crystal, method, E − E_start [eV]
"Si: the Si(001) surface with 1 Cl and 2 Ge added, structure 2568c8", PBEsol, -0.41